Simulation summary

With transition-state theory on r2SCAN+rVV10, we obtain for the reaction O-H* + Ge2H6 → O-GeH3* + GeH4 on amorphous Si2N2O slab bearing NH2 (1.7 nm⁻²), OH (3.4 nm⁻²) and NH (3.4 nm⁻²) (A = 1.18 nm², P = 10 Pa) (remark: this method missed its lab check on sticking probabilities; a lower path may exist; its edge-sharing tetrahedra may be unusually reactive; one patch of a glass that a learned potential made; the saddle may be that of another motion; the slab has a lower form; with estimated vibrations) a log10(ν / s⁻¹) of the reaction out of the adsorbed state at 250 °C of 11.6 and a log10 of the forward rate constant from the adsorbed state (s⁻¹) at 250 °C of -5.0.

With ωB97M-V/C-PCM//B3LYP-D4, we obtain for the aqueous reaction HF + H14Si9 (SMILES [SiH2]1[SiH]2[SiH2][SiH]3[SiH2][SiH]1[SiH2][SiH]3[SiH2]2) → H15FSi9 (SMILES F[SiH]1[SiH2][SiH]2[SiH2][SiH]([SiH3])[SiH2][SiH]1[SiH2]2) (undissociated molecules at 1 mol/L in pure water, no explicit solvent) (remark: checked against only a few measurements) a ΔG_rxn at 25 °C of -68.0 kJ/mol.

With ωB97X-D3(BJ), we obtain for the gas-phase oxidative addition Ru(tmm)(CO)2 + SiH2Cl2 → RuH(SiHCl2)(tmm)(CO)2 (tmm: trimethylenemethane) (remark: a species has a lower, rearranged form; the bond is only partly broken in the product) a reaction entropy change ΔS at 298 K and a pressure of 1 bar of -179.1 J/(mol K) and a ZPE correction to ΔH_rxn of 6.6 kJ/mol.

With optB88-vdW on rev-vdW-DF2 geometries, we obtain for an ordered monolayer of the amine C18H39N (R-NH2 → RNH2*, R = octadecyl) on pristine α-Al2O3(0001) (1-molecule cell, 5.11 molecules/nm²) (remark: this kind of calculation missed its lab check; such changes were mostly too negative) a work function shift ΔΦ on coating (vacuum-level step, excluding band bending) of -3.65 eV.

With HSE06 (relaxed in HSE06), we obtain for F on O's site in amorphous In-Ga oxide (In:Ga = 1:2) (at an O site originally bonded to Ga at 1.86 Å, Ga at 1.87 Å, Ga at 2.06 Å) (remark: a learned potential made the glass; not checked against measurements; one site in one model; includes a lasting rearrangement of the glass) a trap depth Ec − Et (+/-) of -0.93 eV.

Calculations on Ce-substituted Hf0.5Zr0.5O2 (monoclinic, P21/c) with a Ce cation fraction of 6.25% (Hf15Zr15Ce2O64 SQS supercell, one configuration, matched to the polar phase's (001) plane at -3% biaxial strain, own lowest-energy orientation) with HSE06 on r2SCAN+rVV10 geometries (remark: not checked against measurements) yield a highest occupied level relative to that of the polar Pca2_1 film, aligned at the anions of -0.12 eV and a conduction-band offset relative to the polar Pca21 film (anion-aligned) of 0.07 eV.

Calculations on P replacing As in zinc-blende GaAs (charge q = 0, n_def = 1×10²⁰ cm⁻³) with r2SCAN + T-matrix and Boltzmann transport (remark: this method missed its lab check) yield an avg. phonon-defect scattering rate (ΔM only, f = 0.5 THz) of 0.0042 ns⁻¹, an avg. phonon-defect scattering rate (ΔM only, f = 1 THz) of 0.074 ns⁻¹, an avg. phonon-defect scattering rate (ΔM only, f = 1.5 THz) of 0.46 ns⁻¹, an avg. phonon-defect scattering rate (ΔM only, f = 2 THz) of 2.6 ns⁻¹, an avg. phonon-defect scattering rate (ΔM only, f = 3 THz) of 10 ns⁻¹ and an avg. phonon-defect scattering rate (ΔM only, f = 4 THz) of 3.4 ns⁻¹.

Calculations on SiHCl3 on hydroxylated bixbyite Y2O3(111) with 3.1 bridging OH per nm² (coverage 0.52 × 10¹⁴ cm⁻², molecular state) with ωB97M-V//r2SCAN+rVV10 (remark: not checked against measurements; at best metastable, as a reacted form is lower in r2SCAN+rVV10) yield an E_slab+ads − E_slab − E_ads,free of -2.26 eV.